First-principles data

Formula, Space group, Theory, Result
NbAgGa₂, "P4/mmm, #123", r²SCAN, Fermi-level DOS projected onto Nb 4d orbitals (per eV per Nb atom) 0.57; Fermi-level DOS projected onto Ag 4d orbitals (per eV per Ag atom) 0.039; Fermi-level DOS projected onto Ga 4s orbitals (per eV per Ga atom) 0.032; Fermi-level DOS projected onto Ga 4p orbitals (per eV per Ga atom) 0.095
CuInBi, "F4̄3m, #216", r²SCAN, bare conduction-electron plasma energy E_p 7.76 eV; lowest plasmon energy 12.48 eV; plasmonic quality factor −ε_1/ε_2 at 633 nm 0.93; solar-weighted absorptance of an optically thick sample 24 %; luminous transmittance of a 10 nm thick film 22 %; interband ε_2 averaged over 800–2500 nm 32